[r2SCAN meta-GGA] Li1 Lu1 N4 Si2 (I4̄): ΔE_f = -1.44 eV atom⁻¹